Simulation summary

- Al2PAs [Pmn21], +2.4% uniaxial strain along [010]: OFR2 hole mass (harmonic mean over directions) 0.390 m_e
- CaAgTeCl [R-3m]: PET-MAD-S 1.6+D3(BJ) (machine-learned potential) formation energy -1.55 eV/atom
- TiSi3NbC5 [P3m1, No. 156]: LAK theoretical band gap 0.00 eV
- CoNi3 [P-6m2], +1.5% biaxial strain in the (0001) plane: N12 (remark: doubtful: the average over energy may be far from the value at the Fermi level itself, and can even change the other way) density of states within about 0.2 eV of the Fermi level 1.512 states/eV per atom